Calculated properties

Within scalar-relativistic r2SCAN, an isolated neutral Na–Re atom pair (most stable electronic state found, E = 0 for the dissociated atoms) (remark: not checked against measurements; lacks spin-orbit coupling, which matters here) is found to have an interatomic potential energy U(r) at r = 2.6 Å of -0.268 eV.
an isolated pair of neutral Kr and Te atoms (lowest electronic state found, relative to the separate atoms) was studied in scalar-relativistic Hartree-Fock (remark: not checked against measurements), where its interatomic potential energy U(r) at r = 0.3 Å equals 10993.6 eV, its interatomic potential energy U(r) at r = 0.35 Å equals 7524.7 eV, its interatomic potential energy U(r) at r = 0.4 Å equals 5242.2 eV, its interatomic potential energy U(r) at r = 0.45 Å equals 3713.4 eV, its interatomic potential energy U(r) at r = 0.5 Å equals 2721.2 eV and its interatomic potential energy U(r) at r = 0.6 Å equals 1574.0 eV.
an isolated neutral Zr–Sn atom pair (most stable electronic state found, E = 0 for the dissociated atoms) was studied in scalar-relativistic PBE0 (remark: not checked against measurements), where its interatomic potential energy U(r) at r = 2.2 Å equals -0.483 eV and its interatomic potential energy U(r) at r = 2.4 Å equals -1.604 eV.
Within scalar-relativistic Hartree-Fock, an isolated pair of neutral Sb and Lu atoms (lowest electronic state found, relative to the separate atoms) (remark: not checked against measurements) is found to have an interatomic potential energy U(r) at r = 0.4 Å of 8024.2 eV, an interatomic potential energy U(r) at r = 0.45 Å of 5512.7 eV, an interatomic potential energy U(r) at r = 0.5 Å of 3900.8 eV, an interatomic potential energy U(r) at r = 0.6 Å of 2111.9 eV, an interatomic potential energy U(r) at r = 0.7 Å of 1210.5 eV and an interatomic potential energy U(r) at r = 0.8 Å of 714.5 eV.
Within scalar-relativistic MP2, an isolated neutral In–Pb atom pair (most stable electronic state found, E = 0 for the dissociated atoms) (remark: not checked against measurements) is found to have an interatomic potential energy U(r) at r = 0.9 Å of 546.6 eV, an interatomic potential energy U(r) at r = 1 Å of 349.2 eV and an interatomic potential energy U(r) at r = 1.1 Å of 225.0 eV.
an isolated neutral Ga–Nb atom pair (most stable electronic state found, E = 0 for the dissociated atoms) was studied in scalar-relativistic LDA (remark: not checked against measurements), where its interatomic potential energy U(r) at r = 1.3 Å equals 36.29 eV, its interatomic potential energy U(r) at r = 1.4 Å equals 23.13 eV, its interatomic potential energy U(r) at r = 1.5 Å equals 14.44 eV, its interatomic potential energy U(r) at r = 1.6 Å equals 8.525 eV, its interatomic potential energy U(r) at r = 1.8 Å equals 2.100 eV and its interatomic potential energy U(r) at r = 2 Å equals -0.619 eV.
an isolated pair of neutral Co and Hf atoms (lowest electronic state found, relative to the separate atoms) was studied in scalar-relativistic ωB97M-V (remark: not checked against measurements), where its interatomic potential energy U(r) at r = 0.3 Å equals 10607.4 eV, its interatomic potential energy U(r) at r = 0.35 Å equals 7016.5 eV, its interatomic potential energy U(r) at r = 0.4 Å equals 4726.5 eV, its interatomic potential energy U(r) at r = 0.45 Å equals 3276.1 eV, its interatomic potential energy U(r) at r = 0.5 Å equals 2336.3 eV and its interatomic potential energy U(r) at r = 0.6 Å equals 1251.1 eV.
Within scalar-relativistic r2SCAN, an isolated neutral Ar–Cs atom pair (most stable electronic state found, E = 0 for the dissociated atoms) (remark: not checked against measurements) is found to have an interatomic potential energy U(r) at r = 3.25 Å of 0.125 eV, an interatomic potential energy U(r) at r = 3.5 Å of 0.058 eV and an interatomic potential energy U(r) at r = 3.75 Å of 0.031 eV.
Within scalar-relativistic MP2, an isolated pair of neutral In and I atoms (lowest electronic state found, relative to the separate atoms) (remark: not checked against measurements) is found to have an interatomic potential energy U(r) at r = 2.4 Å of -3.140 eV.
an isolated neutral Be–Pd atom pair (most stable electronic state found, E = 0 for the dissociated atoms) was studied in scalar-relativistic r2SCAN (remark: not checked against measurements), where its interatomic potential energy U(r) at r = 0.125 Å equals 8472.5 eV, its interatomic potential energy U(r) at r = 0.15 Å equals 6139.2 eV, its interatomic potential energy U(r) at r = 0.2 Å equals 3622.0 eV, its interatomic potential energy U(r) at r = 0.25 Å equals 2336.7 eV, its interatomic potential energy U(r) at r = 0.3 Å equals 1553.6 eV and its interatomic potential energy U(r) at r = 0.35 Å equals 1058.3 eV.
an isolated neutral He–Ba atom pair (most stable electronic state found, E = 0 for the dissociated atoms) was studied in scalar-relativistic MP2 (remark: not checked against measurements), where its interatomic potential energy U(r) at r = 3.75 Å equals 0.065 eV and its interatomic potential energy U(r) at r = 4 Å equals 0.040 eV.
an isolated neutral Co–Se atom pair (most stable electronic state found, E = 0 for the dissociated atoms) was studied in scalar-relativistic ωB97M-V (remark: not checked against measurements), where its interatomic potential energy U(r) at r = 1.2 Å equals 37.15 eV, its interatomic potential energy U(r) at r = 1.3 Å equals 22.49 eV, its interatomic potential energy U(r) at r = 1.4 Å equals 12.79 eV, its interatomic potential energy U(r) at r = 1.5 Å equals 6.556 eV, its interatomic potential energy U(r) at r = 1.6 Å equals 2.586 eV and its interatomic potential energy U(r) at r = 1.8 Å equals -1.354 eV.